Simulation summary

Within r2SCAN+rVV10, 2-atom Fe cluster on the Rh(111) surface (lowest form found, unreacted with the surface) (remark: this method missed its lab check; the slab's magnetism may be an artefact) is found to have a cluster binding energy per atom vs. separated adatoms on the surface (positive = bound) of 0.07 eV, a single-atom removal energy, referenced to an isolated adatom on the surface of 0.13 eV, an energy per atom above the bulk-metal reference of 0.54 eV and an E_b/n relative to isolated gas-phase atoms (positive = bound) of 4.34 eV.
a 3-atom Ta nanocluster on Mo(110) with O occupying threefold hollows in a (2×1) superstructure at 50% of a monolayer (lowest form found, including any reaction with the surface) was studied in r2SCAN+rVV10 (remark: this method missed its lab check; it reacts with the surface, and a lower structure may well be missing), where its cluster binding energy per atom vs. separated adatoms on the surface (positive = bound) equals 1.33 eV, its energy per atom above the bulk-metal reference equals 0.08 eV and its E_b/n relative to isolated gas-phase atoms (positive = bound) equals 8.22 eV.